Compound	Functional	Remark	BDE at 0 K [eV]
reaction BF2I(g) → BFI(g) + F(g)	r2SCAN-D4//ωB97X-D3(BJ)	not checked against measurements	6.93